First-principles data

With r²SCAN, we obtain for Rb3CoH6 (Fm-3m) (under biaxial strain of +1.2% in the (111) plane) an effective mass of electrons of 0.73 mₑ.
Calculations on BaSrZrS4 (P2_1/m) with HSE06 yield a formation energy from the elements of -2.00 eV per atom.